DFT results

## MgSc3B8 [P6/mmm]
DFT-LDA results
remark: doubtful: it includes the strain energy of another functional's geometry
mixing enthalpy with respect to P6/mmm MgB2 and P6/mmm ScB2: 4.872 meV atom⁻¹